Simulation summary

Compound, Case, Theory, Remark, Result
amorphous oxide with a metal composition of In:Ga:Zn = 3:2:1, "O atom (neighbours Ga at 2.08 Å (which has 6 O), In at 2.12 Å (6 O), Ga at 2.19 Å (5 O), In at 2.28 Å (6 O); 3.9 Å from the defect) at interstitial H (charge -1; as H on metal; nearest metals Ga at 1.7 Å, Ga at 1.9 Å, Ga at 2.8 Å, Ga at 2.9 Å and In at 3.3 Å)", r2SCAN meta-GGA, "not checked against measurements; a learned potential made the glass; usually not the lowest form at this charge; without the cell's charged background, about 0.2 eV higher per unit of positive charge; with the core hole its sign may differ", "O 1s XPS binding energy shift (initial-state approximation) referenced to the mean of all O sites in the defect-free film -0.52 eV; O 1s binding energy shift without final-state effects, relative to the same atom in the absence of the defect -0.37 eV"
wurtzite gallium nitride, "P on the N site neighboring As on the N site (PN–AsN), charge +1, C1 symmetry, local vibrational mode: the 3rd highest of 3, mainly a stretch of Ga-P, in a phonon gap", r2SCAN meta-GGA, -, fractional contribution of the defect's phosphorus atom to the kinetic energy of the mode 0.67; mode KE fraction on one Ga (2.26 Å from defect P) 0.16; mode KE fraction on one Ga (2.21 Å from defect P) 0.10; tilt of the defect P atom's oscillation direction away from the c-axis 81 degrees